formula  space group  theory  remark  excess enthalpy over a mechanical mixture of R-3m Y2CrN and R-3m Y2AlN [meV/atom]
Al2 Cr1 N3 Y6  C2/m, No. 12  PET-OMat-S (machine-learned potential)  not the ground state; doubtful: the cell and its end members may not have kept one structure  -2.328